First-principles data

Formula & Symmetry & System & Method & Remark & Result \\
\hline
Ba$_3$Ti$_2$SnO$_9$ & Cmmm, #65 & -2.4% uniaxial strain along [100] & r2SCAN+D3(BJ)-ATM & doubtful & electron band mass 1.47 m0 \\
Sc2Ge2Te5 & P-3m1 & - & DFT-PBE & - & theoretical band gap E$_g$ 0.66 eV \\